DFT results

1. Ca5Zn4Ga in P4/mmm, (110) surface, 10.2 Å film: PET-OMat-S (machine-learned potential) specific surface energy 0.6 J m-2
2. K2Sn2S5 in C2/c, neutral S vacancy (site 3 of 3), 36-atom cell, from the pure elements: r²SCAN defect formation enthalpy ΔHf 1.3 eV
3. GaAlSSe2 in Cc, (010) surface plane, 11.5-Å-thick slab: HSE calculated minimum direct band gap 3.058 eV
4. Nb2Te in P4/nmm, sheet, 2 layers: LDA DOS near EF (about ±0.2 eV) 0.731 states/eV per atom
5. Lu5Sn3 in P63/mcm, titanium substituting for lutetium (8-fold site), with 10% titanium: vdW-DF-cx DOS near EF (about ±0.4 eV) 0.664 states/eV per atom, electron spin polarization in an energy window around EF 5.96 %
6. NiPd3Cu2Sn2 in Pmmm: HSEsol+SOC calculated Eg 0.0 eV
7. SrLa3Ag2Zn2 in Cm: GGA-PBEsol (remark: doubtful: the cell and its end members may not have kept one structure) alloy formation enthalpy from the Amm2 parent compounds Sr2AgZn and La2AgZn 16.80 meV per atom
8. Sr4Ni4Sn2Si5Ge in Cm: HSEsol DOS near EF (about ±0.4 eV) 0.339 states/eV per atom